At the r2SCAN level, a (001)-oriented surface of beta-VO(PO4) in Pnma, #62 shows an E_surf of 0.66 J/m2.